Simulation summary

compound; system; theory; remark; energy of the transition state less that on the clean surface, both relative to the gas [eV]
the reaction Ru(hfac)2(CO)2* + O* → Ru(hfac)2(CO)* + CO2* on Ru(0001) precovered with 5.0 O per nm²; 1.59 nm² cell, hfac: hexafluoroacetylacetonate; optB88-vdW//rev-vdW-DF2; "the same calculation in rev-vdW-DF2 missed its lab check on clean surfaces' barriers; the barrier may be too high, as the path starts above the reactants' lowest state; a lower path, on which other bonds change too, may exist; the clean surface's cell may differ in width"; 1.64
the reaction Rh(acac)(cod)* → Rh(cyclo[CH2CH2CHCHCH2CHCHCH])(acac)* + H* on Rh(211) precovered with 7.9 NH per nm²; 1.78 nm² cell, acac: acetylacetonate, cod: 1,5-cyclooctadiene; RPBE//rev-vdW-DF2; "the surface itself rearranges; the clean surface was searched harder than the layer; it binds differently on the clean surface"; 1.81